Simulation summary

r2SCAN+rVV10 run on amorphous SiO2 slab bearing 4.1 OH per square nanometer of surface, band of the O-H stretch of hydrogen-bonded OH bonded to Si (the highest in wavenumber of 3 such; one mode per cell) at the reacting site before the step O-H* + O-Hf(C5H5)(NMe2)2* → (O)2Hf(C5H5)(NMe2)* + HNMe2 (earlier: HfCp(NMe2)3 binds at O-H and loses NMe2 as HNMe2), 1.5 nm² per periodic cell (remark: such values missed their lab check in r2SCAN+rVV10; one small patch, and a learned potential made the glass) finished: harmonic wavenumber = 3534 cm-1, harmonic wavenumber with D in place of H = 2574 cm-1
r2SCAN+rVV10 run on otherwise hydrogen-covered silicon (110) face, band of the scissor of SiH2 bonded to two Si (one mode per cell) at the reacting site after the step Si2H6(g) → Si2H5* + H* (at two bonded surface atoms (bare Si and bare Si)), 1.3 nm² per periodic cell (remark: the product may have lower forms) finished: harmonic wavenumber = 909 cm-1, harmonic wavenumber with D in place of H = 661 cm-1
rev-vdW-DF2 run on hydroxylated m-HfO2(-111) surface (OH coverage: 2.3 nm⁻² terminal, 2.3 nm⁻² bridging), band of the O-H stretch of OH bonded to two Hf (one mode per cell) at the reacting site after the step OH* + CF3COOH → O2CCF3* + H2O, 1.3 nm² per periodic cell (remark: such values missed their lab check in r2SCAN+rVV10; the product may have lower forms) finished: harmonic wavenumber = 3672 cm-1
r2SCAN+rVV10 run on β-Si3N4(0001) surface terminated with 6.0 NH2 and 6.0 NH per nm², loss peak (mostly the N-H stretch of weakly hydrogen-bonded NH bonded to two Si) in the infrared difference spectrum (after less before, reacting groups only, field normal to the surface, 20 cm-1 line width) of the step N-H* + SiMe3Cl → N-SiMe2Cl* + CH4, 1.5 nm² per periodic cell (remark: such values missed their lab check in r2SCAN+rVV10; the product may have lower forms) finished: harmonic wavenumber = 3395 cm-1